DFT results

When α-phase Ga$_{2}$O$_{3}$ (space group R-3c) with 2.08% of the O atoms replaced by F (1.3×10²¹ cm⁻³) (periodically doped with neutral impurities, r2SCAN cell parameters from before doping, excluding SOC) is calculated with HSE06 on r²SCAN geometries (remark: this method missed its lab check), the Fermi level above the valence band edge is 5.758 eV, the optical effective mass of the electrons is 0.414 m_e and the unscreened plasma energy is 2.08 eV.
We ran TASK on r²SCAN geometries on substitutionally Si-doped MgZnO$_{2}$ (Pmc21, 6.25% of Mg sites, 1.3×10²¹ cm⁻³) (atomically ordered alloy, neutral dopants on a regular lattice, r2SCAN cell of the dopant-free crystal, SOC off) (remark: the same calculation in HSE06 missed its lab check) and found that its Fermi level above the valence band edge is 4.961 eV, its rise of the absorption edge is 1.207 eV, its optical effective mass of the electrons is 0.607 m_e and its unscreened plasma energy is 2.45 eV.
We ran HSE06 on r²SCAN geometries on bulk BAs (F-43m) in which 1.56% of the arsenic sites are occupied by tellurium (impurity density 5.7×10²⁰ cm⁻³) (periodically doped with neutral impurities, r2SCAN cell parameters from before doping, excluding SOC) (remark: this method missed its lab check) and found that its Fermi level above the valence band edge is 1.976 eV, its optical effective mass of the electrons is 0.326 m_e and its unscreened plasma energy is 1.55 eV.
We ran LAK on r²SCAN geometries on anatase TiO$_{2}$ (I41/amd) doped with H on 3.12% of the O sites (1.8×10²¹ cm⁻³) (periodically doped with neutral impurities, r2SCAN cell parameters from before doping, excluding SOC) (remark: the same calculation in HSE06 missed its lab check; the Fermi level is uncertain) and found that its Fermi level above the valence band edge is 3.311 eV.
When α-Ga2O3 (R-3c) with Hf on 3.12% of the Ga sites (1.3×10²¹ cm⁻³) (periodic array of neutral dopants, at the undoped r2SCAN lattice, no spin-orbit coupling) is calculated with r²SCAN (remark: the same calculation in HSE06 missed its lab check), the Fermi level above the valence band edge is 4.866 eV, the optical effective mass of the electrons is 0.449 m_e and the unscreened plasma energy is 2.00 eV.
When ZnO (P63mc) with Mo on 6.25% of the Zn sites (2.6×10²¹ cm⁻³) (periodic array of neutral dopants, at the undoped r2SCAN lattice, site symmetry m, no spin-orbit coupling) is calculated with TASK on r²SCAN geometries (remark: the same calculation in HSE06 missed its lab check; another form is close in energy, and other methods may prefer it; the band is ill-defined, so it's taken as rigid; the Fermi level is uncertain; dopant states pin the Fermi level, so the carrier count is an estimate), the Fermi level above the valence band edge is 3.486 eV and the rise of the absorption edge is 1.588 eV.
We ran r²SCAN on Zn2SnO4 (P4122) with Mo on 3.12% of the Zn sites (7.7×10²⁰ cm⁻³) (periodic array of neutral dopants, site beside 6 O, at the undoped r2SCAN lattice, no spin-orbit coupling) (remark: the same calculation in HSE06 missed its lab check) and found that its Fermi level above the valence band edge is 2.974 eV, its rise of the absorption edge is 0.961 eV, its optical effective mass of the electrons is 0.407 m_e and its unscreened plasma energy is 1.62 eV.
We ran LAK on r²SCAN geometries on wurtzite CdSe (P63mc) with Al on 2.78% of the Cd sites (4.9×10²⁰ cm⁻³) (periodic array of neutral dopants, at the undoped r2SCAN+rVV10 lattice, no spin-orbit coupling) (remark: the same calculation in HSE06 missed its lab check) and found that its Fermi level above the valence band edge is 2.450 eV, its rise of the absorption edge is 1.125 eV, its optical effective mass of the electrons is 0.340 m_e and its unscreened plasma energy is 1.41 eV.
We ran LAK on r²SCAN geometries on bulk GaP (F-43m) in which 1.56% of the phosphorus sites are occupied by tellurium (impurity density 3.9×10²⁰ cm⁻³) (periodically doped with neutral impurities, r2SCAN cell parameters from before doping, excluding SOC) (remark: the same calculation in HSE06 missed its lab check; the sampled k-points may miss some valleys) and found that its Fermi level above the valence band edge is 2.363 eV, its optical effective mass of the electrons is 0.400 m_e and its unscreened plasma energy is 1.15 eV.
When ZnTe (F-43m) with I on 6.25% of the Te sites (1.1×10²¹ cm⁻³) (periodic array of neutral dopants, at the undoped r2SCAN+rVV10 lattice, no spin-orbit coupling) is calculated with HSE06 on r²SCAN geometries (remark: this method missed its lab check; the sampled k-points may miss some valleys), the Fermi level above the valence band edge is 3.026 eV, the rise of the absorption edge is 0.827 eV, the optical effective mass of the electrons is 0.284 m_e and the unscreened plasma energy is 2.32 eV.
We ran r²SCAN on wz-CdS (P6_3mc) with 1.39% Br substitution on the S sublattice, 2.8×10²⁰ cm⁻³ (periodic impurity array (q = 0), undoped r2SCAN+rVV10 latt. params., w/o SOC) (remark: the same calculation in HSE06 missed its lab check) and found that its Fermi level above the valence band edge is 2.324 eV, its rise of the absorption edge is 0.755 eV, its optical effective mass of the electrons is 0.306 m_e and its unscreened plasma energy is 1.12 eV.